| formula | system | method | remark | relative Gibbs energy of intermediate 4 (adduct, 25 °C, separated reactants taken as zero) [kJ/mol] | ΔG(TS5, B-N breaking) at 25 °C relative to separated reactants [kJ/mol] | G(product complex) − G(separated reactants) at 25 °C [kJ/mol] |
|---|---|---|---|---|---|---|
| B–N bond breaking in the BN model cluster B(NH$_{2}$)$_{2}$–NHB(NH$_{2}$)$_{2}$ by HF with H$_{3}$O⁺ in water | extra explicit H2O: 3, etchant: 1 mol/L, preassociated, mechanism: associative | PBE0-D3(BJ)/SMD//B3LYP-D4 | this method missed its lab check | -80.5 | -24.6 | -137.5 |